Ca$_{2}$Mg$_{3}$Al in No. 166
functional: r2SCAN
density of states within about 0.2 eV of the Fermi level: 0.578 states/eV per atom
Drude plasma energy (mean over directions): 4.744 eV
Drude plasma energy (in the basal plane): 4.424 eV
Drude plasma energy (along c): 5.326 eV
resistivity times mean free path, ρλ (mean over directions): 14.44 10⁻¹⁶ Ω m²
resistivity times mean free path, ρλ (in the basal plane): 15.93 10⁻¹⁶ Ω m²

Pd$_{5}$CdSe in No. 123
functional: HSE06
density of states within about 0.2 eV of the Fermi level: 0.242 states/eV per atom

NbPt$_{2}$ in No. 71
functional: LDA
density of states within about 0.2 eV of the Fermi level: 0.527 states/eV per atom
mean Fermi velocity: 6.360 10⁵ m/s

ordered YTe$_{0.5}$Se$_{0.5}$ in No. 160, -1.5% axial strain in the [11$\bar{2}$0] direction
functional: HSE06
density of states within about 0.2 eV of the Fermi level: 0.109 states/eV per atom
energy relative to the unstrained cell: 1.689 meV/atom
uniaxial stress, positive in tension: -1.385 GPa

GeSi3 in R-3, -0.5% biaxial strain in the (0001) plane
functional: LAK
density of states within about 0.2 eV of the Fermi level: 0.034 states/eV per atom

Hf$_{3}$ZrO in No. 221
functional: PBEsol
density of states within about 0.2 eV of the Fermi level: 0.687 states/eV per atom
shear modulus (Hill average): 79.10 GPa
Young's modulus (Hill average): 201.0 GPa
elastic constant C11: 226.5 GPa
elastic constant C12: 105.9 GPa
elastic constant C44: 94.86 GPa

MgSn in No. 221, with the lattice vectors of InSn
functional: r2SCAN+SOC
density of states within about 0.2 eV of the Fermi level: 0.494 states/eV per atom

Hf$_{2}$Sn in No. 65, +1% (100) biaxial strain
functional: r2SCAN-L
density of states within about 0.2 eV of the Fermi level: 0.688 states/eV per atom

TiTaGaC in No. 164
functional: rev-vdW-DF2
density of states within about 0.2 eV of the Fermi level: 0.299 states/eV per atom

Zn4GaAl in Pmmm
functional: r2SCAN+SOC
density of states within about 0.2 eV of the Fermi level: 0.265 states/eV per atom

La4AsPBr4 in C2/m
functional: rVV10
density of states within about 0.2 eV of the Fermi level: 0.377 states/eV per atom

YZnSi in No. 109
functional: PBEsol
density of states within about 0.2 eV of the Fermi level: 0.432 states/eV per atom
shear modulus (Hill average): 67.96 GPa
Young's modulus (Hill average): 164.9 GPa
elastic constant C11: 170.9 GPa
elastic constant C12: 52.29 GPa
elastic constant C13: 51.01 GPa

NbRh$_{4}$Al$_{5}$ in No. 123
functional: LDA
density of states within about 0.2 eV of the Fermi level: 0.301 states/eV per atom

SrCu$_{2}$O$_{3}$ in No. 65
functional: HSE12s
density of states within about 0.2 eV of the Fermi level: 0.227 states/eV per atom

HgNi in No. 221, with the lattice vectors of AuNi
functional: WC
density of states within about 0.2 eV of the Fermi level: 0.559 states/eV per atom
mean Fermi velocity: 5.920 10⁵ m/s
largest spin moment on one atom: 0.000 μB

SrIn$_{3}$ in No. 166
functional: vdW-DF-cx
remark: doubtful: it relaxed to a cell whose proportions differ from the given one's by over 8%
density of states within about 0.2 eV of the Fermi level: 0.350 states/eV per atom
mean Fermi velocity: 7.629 10⁵ m/s

Pb2Ge3C in Cm, on the lattice of Sn2Ge3C
functional: GAM
density of states within about 0.2 eV of the Fermi level: 0.135 states/eV per atom

Ni$_{2}$PdSi$_{2}$ in No. 127
functional: LDA
density of states within about 0.2 eV of the Fermi level: 0.155 states/eV per atom

BAl3SbAs3 in P3m1
functional: HSE06
density of states within about 0.2 eV of the Fermi level: 0.034 states/eV per atom

CaScZn4 in F-43m, on the lattice of CaYZn4
functional: PBEsol
density of states within about 0.2 eV of the Fermi level: 0.522 states/eV per atom
Drude plasma energy (mean over directions): 4.567 eV
resistivity times mean free path, ρλ (mean over directions): 13.36 10⁻¹⁶ Ω m²

Sn2GeSi5 in P3m1, +1.6% biaxial strain in the (0001) plane, other dimensions held
functional: PBEsol
remark: doubtful: the average over energy may be far from the value at the Fermi level itself, and can even change the other way
density of states within about 0.2 eV of the Fermi level: 0.100 states/eV per atom

ScPt$_{2}$Cu in No. 139
functional: rSCAN
density of states within about 0.2 eV of the Fermi level: 0.326 states/eV per atom
mean Fermi velocity: 6.603 10⁵ m/s

La$_{2}$CoRh$_{2}$Ni in No. 12, +1.6% axial strain in the [010] direction
functional: HSE06
density of states within about 0.2 eV of the Fermi level: 0.518 states/eV per atom
energy relative to the unstrained cell: 1.184 meV/atom
uniaxial stress, positive in tension: 1.390 GPa

AgLaZnIn$_{2}$ in No. 107
functional: AM05
density of states within about 0.2 eV of the Fermi level: 0.517 states/eV per atom

TaGa$_{2}$Al in No. 139
functional: HSE06
density of states within about 0.2 eV of the Fermi level: 0.119 states/eV per atom
shear modulus (Hill average): 104.1 GPa
Young's modulus (Hill average): 250.7 GPa
elastic constant C11: 272.9 GPa
elastic constant C12: 90.02 GPa
elastic constant C13: 64.86 GPa

Zr$_{2}$NbC$_{3}$ in No. 139
functional: WC
density of states within about 0.2 eV of the Fermi level: 0.269 states/eV per atom

WC-type ZrS
functional: TM
density of states within about 0.2 eV of the Fermi level: 0.090 states/eV per atom

BaPt$_{3}$Ga$_{2}$ in No. 191
functional: LAK
remark: doubtful
density of states within about 0.2 eV of the Fermi level: 0.245 states/eV per atom

Cu2GeTe3 in Imm2, -0.75% uniaxial strain along [001]
functional: PBEsol
density of states within about 0.2 eV of the Fermi level: 0.180 states/eV per atom
energy relative to the unstrained cell: 0.186 meV/atom
uniaxial stress, positive in tension: -0.278 GPa

Al4BNSb4 in R3m
functional: LDA
density of states within about 0.2 eV of the Fermi level: 0.159 states/eV per atom

HfSn2Te6 in P-3m1
functional: r2SCAN+SOC
density of states within about 0.2 eV of the Fermi level: 0.240 states/eV per atom

Ti$_{2}$HfSb in No. 123, with the lattice vectors of Ti$_{2}$NbSb
functional: HSE06
density of states within about 0.2 eV of the Fermi level: 0.692 states/eV per atom
mean Fermi velocity: 3.476 10⁵ m/s